Computed values

ZnCdAt4 in P2221, 2 + 2 superlattice by DFT-PBEsol → formation energy -0.57 eV atom⁻¹
ZnHgS2 in Pmn21 by HISS → computed electronic band gap 2.01 eV